{"formula": "BaMgSi4O10", "sg": "P4/ncc", "xc": "r2SCAN", "density [g/cm³]": 3.15, "energy above competing phases [meV/atom]": 35, "cohesive energy [eV/atom]": 6.25}
{"formula": "Sc6Ge7Br", "sg": "Pmmn", "xc": "r2SCAN+rVV10", "density [g/cm³]": 5.10, "energy above competing phases [meV/atom]": 39, "cohesive energy [eV/atom]": 4.84, "states at Fermi level [per eV per atom]": 0.43}
{"formula": "Y2CdWO7", "sg": "Cmcm", "xc": "r2SCAN", "density [g/cm³]": 6.67, "energy above competing phases [meV/atom]": 67, "cohesive energy [eV/atom]": 6.24}
{"formula": "Na17Li3H2(CH3)2(CN2)8", "sg": "P1", "xc": "r2SCAN+rVV10", "density [g/cm³]": 2.01, "energy above competing phases [meV/atom]": 48, "cohesive energy [eV/atom]": 4.14}
{"formula": "CuMg8Ni15O24", "sg": "Cmm2", "xc": "r2SCAN+U", "density [g/cm³]": 5.73, "energy above competing phases [meV/atom]": 15}
{"formula": "Cu3VTe2S2", "sg": "Cmm2", "xc": "r2SCAN+rVV10", "density [g/cm³]": 5.32, "energy above competing phases [meV/atom]": 18, "cohesive energy [eV/atom]": 4.05}
{"formula": "In3SbTe2 (indium antimony telluride)", "sg": "P-3m1", "xc": "r2SCAN+rVV10", "density [g/cm³]": 6.92, "energy above competing phases [meV/atom]": 52, "cohesive energy [eV/atom]": 2.93, "states at Fermi level [per eV per atom]": 0.24}
{"formula": "Na2LiSi3B3", "sg": "P6_3/mcm", "xc": "r2SCAN", "density [g/cm³]": 2.05, "energy above competing phases [meV/atom]": 100, "cohesive energy [eV/atom]": 4.09, "states at Fermi level [per eV per atom]": 0.08}
{"formula": "SrNb6O16", "sg": "Amm2", "xc": "r2SCAN", "density [g/cm³]": 5.04, "energy above competing phases [meV/atom]": 19, "cohesive energy [eV/atom]": 6.70}
{"formula": "NiCr2O7 (nickel(II) dichromate)", "sg": "P-1", "xc": "r2SCAN+U", "density [g/cm³]": 2.78, "energy above competing phases [meV/atom]": 32}
{"formula": "TiV2N3", "sg": "Immm", "xc": "r2SCAN", "density [g/cm³]": 5.78, "energy above competing phases [meV/atom]": 52, "cohesive energy [eV/atom]": 6.23, "states at Fermi level [per eV per atom]": 0.33}
{"formula": "RhBi2", "sg": "P31m", "xc": "r2SCAN", "density [g/cm³]": 11.10, "energy above competing phases [meV/atom]": 64, "cohesive energy [eV/atom]": 3.49, "states at Fermi level [per eV per atom]": 0.44, "expt.": "RhBi2 (arsenopyrite, P21/c): density = 11.86 g/cm³ (298 K)"}
{"formula": "C40 vanadium disilicide", "sg": "P6_222", "xc": "r2SCAN", "density [g/cm³]": 4.75, "energy above competing phases [meV/atom]": -115, "cohesive energy [eV/atom]": 5.13, "states at Fermi level [per eV per atom]": 0.52, "expt.": "density = 4.71 g/cm³ (CrSi2 type, X-ray)"}
{"formula": "Ir3Pt5P3", "sg": "I41md", "xc": "PBEsol", "density [g/cm³]": 16.92, "energy above competing phases [meV/atom]": 28, "states at Fermi level [per eV per atom]": 0.43}
{"formula": "CaRe8Ru47", "sg": "P-6m2", "xc": "r2SCAN", "density [g/cm³]": 13.51, "energy above competing phases [meV/atom]": 53, "cohesive energy [eV/atom]": 6.40, "states at Fermi level [per eV per atom]": 0.75}
{"formula": "MgTiRuPt", "sg": "F-43m", "xc": "r2SCAN", "density [g/cm³]": 10.36, "energy above competing phases [meV/atom]": 105, "cohesive energy [eV/atom]": 5.36, "states at Fermi level [per eV per atom]": 0.07}
{"formula": "Na10TaGaP6", "sg": "P2_1/c", "xc": "r2SCAN", "density [g/cm³]": 2.84, "energy above competing phases [meV/atom]": -5, "cohesive energy [eV/atom]": 2.93}
{"formula": "HfTaB4", "sg": "P6/mmm", "xc": "r2SCAN", "density [g/cm³]": 11.78, "energy above competing phases [meV/atom]": 21, "cohesive energy [eV/atom]": 7.40, "states at Fermi level [per eV per atom]": 0.20}
{"formula": "Sr6Mn2Fe2O13", "sg": "Cmmm", "xc": "r2SCAN+U", "density [g/cm³]": 5.29, "energy above competing phases [meV/atom]": 8}
{"formula": "PbCu6MnW8O32", "sg": "P1", "xc": "r2SCAN+U", "density [g/cm³]": 7.83, "energy above competing phases [meV/atom]": 27}
{"formula": "Na3SrBiO5", "sg": "C2/m", "xc": "r2SCAN+rVV10", "density [g/cm³]": 5.43, "energy above competing phases [meV/atom]": 1, "cohesive energy [eV/atom]": 4.07}
{"formula": "Sc2ZrTaOs4", "sg": "P4/mmm", "xc": "r2SCAN", "density [g/cm³]": 14.12, "energy above competing phases [meV/atom]": -6, "cohesive energy [eV/atom]": 7.36, "states at Fermi level [per eV per atom]": 0.25}
{"formula": "TiCoGe", "sg": "Pnma", "xc": "r2SCAN", "density [g/cm³]": 7.25, "energy above competing phases [meV/atom]": 8, "cohesive energy [eV/atom]": 5.00, "states at Fermi level [per eV per atom]": 0.49}
{"formula": "Ta26C27", "sg": "Fm-3m", "case": "non-spin-polarized", "xc": "r2SCAN", "density [g/cm³]": 13.98, "cohesive energy [eV/atom]": 8.42, "states at Fermi level [per eV per atom]": 0.235}
{"formula": "olivine-type calcium thiosilicate", "xc": "r2SCAN+rVV10", "density [g/cm³]": 2.30, "energy above competing phases [meV/atom]": -33, "cohesive energy [eV/atom]": 4.86}
{"formula": "Mg2ThTe4", "sg": "Pnma", "xc": "r2SCAN+rVV10", "density [g/cm³]": 6.38, "energy above competing phases [meV/atom]": 59, "cohesive energy [eV/atom]": 4.01}
{"formula": "CsTa13GaTe4", "sg": "Pmmm", "xc": "r2SCAN", "density [g/cm³]": 11.73, "energy above competing phases [meV/atom]": 99, "cohesive energy [eV/atom]": 6.32, "states at Fermi level [per eV per atom]": 0.56}
{"formula": "MgZnGeSeBrCl3", "sg": "Pm", "xc": "r2SCAN", "density [g/cm³]": 3.27, "energy above competing phases [meV/atom]": 28, "cohesive energy [eV/atom]": 3.15}
{"formula": "Na13Nb4O17", "sg": "P-1", "xc": "r2SCAN", "density [g/cm³]": 3.78, "energy above competing phases [meV/atom]": 15, "cohesive energy [eV/atom]": 4.94}
{"formula": "PtSb2(PO4)2(P2O7)2", "sg": "R-3", "xc": "r2SCAN+rVV10", "density [g/cm³]": 4.17, "energy above competing phases [meV/atom]": 25, "cohesive energy [eV/atom]": 5.03}
{"formula": "Ba2Si3O8", "sg": "P21/c", "xc": "r2SCAN", "density [g/cm³]": 3.87, "cohesive energy [eV/atom]": 6.27, "expt.": "density = 3.93 g/cm³"}
{"formula": "Li3Mg2Cr3Si4O16", "sg": "C2/m", "xc": "r2SCAN+U", "density [g/cm³]": 3.86, "energy above competing phases [meV/atom]": 105}